DFT results

According to r²SCAN, the Al(Cd) defect (site 2 of 6) in trigonal cadmium oxide (CdO) (#156) (1/24 substitution) has a unit cell dimension a of 3.592 Å, a unit-cell parameter c of 17.17 Å, a doped-site bond distance d_avg, averaged over the 4 nearest neighbours of 1.808 Å and a ΔV/V (per-atom volumes) of -1.877 %.
At the HSE level, the (11-20) face of trigonal copper gallium telluride (CuGaTe2) (#156) (thickness t = 4.2 Å) (remark: doubtful: this k-mesh is coarse for a metal) shows an E_vac − E_CBM of 3.19 eV.
At the HSE level, Bi substituting for Te in K3NbSe2Te2 (Fmm2) (1 in 8) shows a calculated maximum gap around the Fermi energy of 0.755 eV, a calculated gap between the highest occupied and lowest unoccupied levels of 0.755 eV, a net spin magnetic moment per cell of 1 Bohr magnetons and a max. atomic spin moment m_s of 0.344 Bohr magnetons.
According to GGA-PBEsol, monoclinic CaMg8Rh4 (#12) has an electronic DOS in a window of about ±0.4 eV centered on the Fermi energy of 0.538 states/eV per atom.
At the r²SCAN level, tetragonal LaRh2P2(100) (#139) (thickness t = 4.1 Å) shows a workfunction of 3.97 eV.
At the LDA level, tetragonal NiPt(001) (#141) (thickness t = 5.7 Å) shows a surface energy γ of 2.60 J/m2.
At the HSE level, orthorhombic Ti2NbVO8(100) (#44) (thickness t = 9.8 Å) shows a workfunction of 4.84 eV.
At the r²SCAN level, orthorhombic ZrNiGe (#62) shows an electronic DOS in a window of about ±0.4 eV centered on the Fermi energy of 0.428 states/eV per atom.